According to r2SCAN, a Zn atom (bonded to 5 O; to 4 O without the defect; 2.97 Å from the defect) at interstitial H (charge -1; as H on metal; nearest metals Zn at 1.7 Å, Zn at 1.7 Å, Zn at 2.4 Å, Zn at 2.5 Å and Zn at 3.0 Å) in InGaZnO4 (amorphous, quench rate = 270 K/ps) (remark: not checked against measurements; a learned potential made the glass; usually not the lowest form at this charge; without the cell's charged background, about 0.2 eV higher per unit of positive charge; with the core hole its sign may differ) has an initial-state Zn 1s binding energy relative to the average for zinc in the defect-free film of -0.49 eV and an initial-state contribution to the Zn 1s binding energy shift, referenced to the same atom with no defect present of -0.21 eV.

According to r2SCAN, a Zn atom (bonded to 4 O; to 5 O without the defect; 2.11 Å from the defect) at an O vacancy (charge 0; the missing O was bonded to 1 Ga and 3 Zn; nearest metals Zn at 2.1 Å, Zn at 2.1 Å, Zn at 2.5 Å, Ga at 2.6 Å and Ga at 3.1 Å) in amorphous 1:3:6 indium-gallium-zinc oxide (remark: not checked against measurements; a learned potential made the glass; with the core hole its sign may differ) has an initial-state Zn 1s binding energy relative to the average for zinc in the defect-free film of 0.85 eV and an initial-state contribution to the Zn 1s binding energy shift, referenced to the same atom with no defect present of 0.33 eV.

According to r2SCAN, a Zn atom (bonded to 4 O; to 5 O without the defect; 2.02 Å from the defect) at an O vacancy (charge 0; the missing O was bonded to 1 In, 1 Ga and 1 Zn; nearest metals Ga at 1.4 Å, In at 1.8 Å, Zn at 2.0 Å, In at 3.6 Å and In at 3.8 Å) in amorphous 2:1:1 indium-gallium-zinc oxide (remark: not checked against measurements; a learned potential made the glass; with the core hole its sign may differ) has an initial-state Zn 1s binding energy relative to the average for zinc in the defect-free film of 0.46 eV and an initial-state contribution to the Zn 1s binding energy shift, referenced to the same atom with no defect present of 0.74 eV.

According to r2SCAN, a Zn atom (bonded to 4 O; 3.50 Å from the defect) at an O vacancy holding one H (charge +1; as H on metal; the missing O was bonded to 1 Ga and 3 Zn; nearest metals Zn at 1.7 Å, Zn at 1.8 Å, Zn at 2.6 Å, Ga at 3.2 Å and Ga at 3.2 Å) in a-GaZnO (Ga:Zn = 1:1) (remark: not checked against measurements; a learned potential made the glass; includes a lasting rearrangement of the glass; without the cell's charged background, about 0.2 eV higher per unit of positive charge; with the core hole its sign may differ) has an initial-state Zn 1s binding energy relative to the average for zinc in the defect-free film of 0.27 eV and an initial-state contribution to the Zn 1s binding energy shift, referenced to the same atom with no defect present of -0.04 eV.

According to r2SCAN, a Zn atom (bonded to 5 O; 2.98 Å from the defect) at interstitial H (charge -1; as H on metal; nearest metals In at 1.9 Å, Zn at 1.9 Å, Zn at 3.0 Å, In at 3.1 Å and In at 3.3 Å) in amorphous 5:1:6 indium-gallium-zinc oxide (remark: not checked against measurements; a learned potential made the glass; usually not the lowest form at this charge; without the cell's charged background, about 0.2 eV higher per unit of positive charge; with the core hole its sign may differ) has an initial-state Zn 1s binding energy relative to the average for zinc in the defect-free film of -0.12 eV and an initial-state contribution to the Zn 1s binding energy shift, referenced to the same atom with no defect present of 0.05 eV.

At the r2SCAN level, a Zn atom (bonded to 4 O; 3.87 Å from the defect) at an O vacancy holding two H (charge +2; as one H on metal and a hydroxyl; the missing O was bonded to 3 In and 1 Zn; nearest metals Zn at 2.1 Å, In at 2.1 Å, In at 2.2 Å, In at 2.7 Å and Zn at 2.8 Å) in a-InZnO (In:Zn = 1:3) (remark: not checked against measurements; a learned potential made the glass; without the cell's charged background, about 0.2 eV higher per unit of positive charge; with the core hole its sign may differ) shows an initial-state Zn 1s binding energy relative to the average for zinc in the defect-free film of 0.44 eV and an initial-state contribution to the Zn 1s binding energy shift, referenced to the same atom with no defect present of 0.07 eV.

According to r2SCAN, a Zn atom (bonded to 4 O; 2.57 Å from the defect) at an O vacancy holding two H (charge 0; as two H on metals; the missing O was bonded to 1 In, 1 Ga and 2 Zn; nearest metals Zn at 1.7 Å, Ga at 1.9 Å, Zn at 2.3 Å, In at 2.4 Å and Zn at 3.5 Å) in amorphous 1:3:2 indium-gallium-zinc oxide (remark: not checked against measurements; a learned potential made the glass; with the core hole its sign may differ) has an initial-state Zn 1s binding energy relative to the average for zinc in the defect-free film of 0.00 eV and an initial-state contribution to the Zn 1s binding energy shift, referenced to the same atom with no defect present of -0.01 eV.

At the r2SCAN level, a Zn atom (bonded to 3 O; 3.35 Å from the defect) at an O vacancy (charge +2; the missing O was bonded to 1 In, 1 Ga and 2 Zn; nearest metals Zn at 2.4 Å, Zn at 2.4 Å, Ga at 2.6 Å, Zn at 3.3 Å and Ga at 3.4 Å) in amorphous In-Ga-Zn oxide (In:Ga:Zn = 1:1:2) (remark: not checked against measurements; a learned potential made the glass; includes a lasting rearrangement of the glass; without the cell's charged background, about 0.2 eV higher per unit of positive charge; with the core hole its sign may differ) shows an initial-state Zn 1s binding energy relative to the average for zinc in the defect-free film of 0.39 eV and an initial-state contribution to the Zn 1s binding energy shift, referenced to the same atom with no defect present of -0.47 eV.

At the r2SCAN level, a Zn atom (bonded to 4 O; 2.65 Å from the defect) at interstitial H (charge +1; as a hydroxyl; nearest metals In at 2.5 Å, Zn at 2.5 Å, Zn at 2.5 Å, Zn at 2.7 Å and In at 2.8 Å) in amorphous 1:1:4 indium-gallium-zinc oxide (remark: not checked against measurements; a learned potential made the glass; includes a lasting rearrangement of the glass; without the cell's charged background, about 0.2 eV higher per unit of positive charge; with the core hole its sign may differ) shows an initial-state Zn 1s binding energy relative to the average for zinc in the defect-free film of -0.20 eV and an initial-state contribution to the Zn 1s binding energy shift, referenced to the same atom with no defect present of -0.15 eV.

According to r2SCAN, a Zn atom (bonded to 4 O; 3.30 Å from the defect) at an O vacancy holding one H (charge +1; as H on metal; the missing O was bonded to 3 In and 1 Zn; nearest metals Zn at 2.0 Å, In at 2.2 Å, In at 2.5 Å, In at 2.5 Å and In at 3.6 Å) in amorphous 3:1:2 indium-gallium-zinc oxide (remark: not checked against measurements; a learned potential made the glass; without the cell's charged background, about 0.2 eV higher per unit of positive charge; with the core hole its sign may differ) has an initial-state Zn 1s binding energy relative to the average for zinc in the defect-free film of 0.15 eV and an initial-state contribution to the Zn 1s binding energy shift, referenced to the same atom with no defect present of 0.06 eV.

At the r2SCAN level, a Zn atom (bonded to 5 O; 3.44 Å from the defect) at interstitial H (charge -1; as a hydroxyl; nearest metals Zn at 2.1 Å, In at 2.5 Å, In at 2.5 Å, In at 2.6 Å and In at 3.2 Å) in a-InZnO (In:Zn = 5:1) (remark: not checked against measurements; a learned potential made the glass; it may ionize in a larger cell; metals trap two of the electrons, and in HSE06 such forms are almost never as stable as charge +1; without the cell's charged background, about 0.2 eV higher per unit of positive charge; with the core hole its sign may differ) shows an initial-state Zn 1s binding energy relative to the average for zinc in the defect-free film of -0.01 eV and an initial-state contribution to the Zn 1s binding energy shift, referenced to the same atom with no defect present of 0.06 eV.

At the r2SCAN level, a Zn atom (bonded to 4 O; 3.20 Å from the defect) at an O vacancy holding one H (charge +1; as H on metal; the missing O was bonded to 4 Zn; nearest metals Zn at 1.9 Å, Zn at 2.0 Å, Zn at 2.0 Å, Zn at 2.8 Å and Zn at 3.1 Å) in amorphous In-Zn oxide (In:Zn = 1:5) (remark: not checked against measurements; a learned potential made the glass; without the cell's charged background, about 0.2 eV higher per unit of positive charge; with the core hole its sign may differ) shows an initial-state Zn 1s binding energy relative to the average for zinc in the defect-free film of -0.12 eV and an initial-state contribution to the Zn 1s binding energy shift, referenced to the same atom with no defect present of 0.12 eV.

At the r2SCAN level, a Zn atom (bonded to 5 O; 3.63 Å from the defect) at an O vacancy holding one H (charge -1; as H on metal; the missing O was bonded to 3 In and 1 Zn; nearest metals Ga at 1.7 Å, In at 1.7 Å, In at 2.5 Å, In at 2.9 Å and Zn at 3.2 Å) in amorphous 4:1:1 indium-gallium-zinc oxide (remark: not checked against measurements; a learned potential made the glass; metals trap two of the electrons, and in HSE06 such forms are almost never as stable as charge +1; without the cell's charged background, about 0.2 eV higher per unit of positive charge; with the core hole its sign may differ) shows an initial-state Zn 1s binding energy relative to the average for zinc in the defect-free film of -0.08 eV and an initial-state contribution to the Zn 1s binding energy shift, referenced to the same atom with no defect present of 0.01 eV.

According to r2SCAN, a Zn atom (bonded to 5 O; 3.53 Å from the defect) at an O vacancy (charge 0; the missing O was bonded to 1 In, 1 Ga and 2 Zn; nearest metals Zn at 1.7 Å, In at 1.7 Å, Ga at 2.0 Å, Zn at 2.4 Å and Zn at 3.5 Å) in amorphous 2:1:3 indium-gallium-zinc oxide (remark: not checked against measurements; a learned potential made the glass; it may ionize in a larger cell; includes a lasting rearrangement of the glass; with the core hole its sign may differ) has an initial-state Zn 1s binding energy relative to the average for zinc in the defect-free film of 0.12 eV and an initial-state contribution to the Zn 1s binding energy shift, referenced to the same atom with no defect present of -0.09 eV.

According to r2SCAN, a Zn atom (bonded to 4 O; 2.51 Å from the defect) at interstitial H (charge -1; as a hydroxyl; nearest metals Zn at 2.4 Å, Ga at 2.5 Å, Zn at 2.5 Å, Zn at 2.5 Å and Ga at 3.0 Å) in a-GaZnO (Ga:Zn = 1:2) (remark: not checked against measurements; a learned potential made the glass; metals trap two of the electrons, and in HSE06 such forms are almost never as stable as charge +1; without the cell's charged background, about 0.2 eV higher per unit of positive charge; with the core hole its sign may differ) has an initial-state Zn 1s binding energy relative to the average for zinc in the defect-free film of 0.05 eV and an initial-state contribution to the Zn 1s binding energy shift, referenced to the same atom with no defect present of -0.16 eV.

According to r2SCAN, a Zn atom (bonded to 4 O; 3.66 Å from the defect) at interstitial H (charge -1; as H on metal; nearest metals Ga at 1.6 Å, Zn at 2.0 Å, Zn at 2.8 Å, Zn at 2.9 Å and Zn at 3.1 Å) in a-GaZnO (Ga:Zn = 1:5) (remark: not checked against measurements; a learned potential made the glass; usually not the lowest form at this charge; includes a lasting rearrangement of the glass; without the cell's charged background, about 0.2 eV higher per unit of positive charge; with the core hole its sign may differ) has an initial-state Zn 1s binding energy relative to the average for zinc in the defect-free film of -0.08 eV and an initial-state contribution to the Zn 1s binding energy shift, referenced to the same atom with no defect present of -0.05 eV.